At the DFT (LDA) level, rock-salt NaCl in Fm-3m (+2.4% biaxial strain in the (110) plane, other dimensions held) shows a calculated E_gap of 4.93 eV. Experiment gives unstrained NaCl (cubic, Fm-3m) a band gap of 8.8 eV.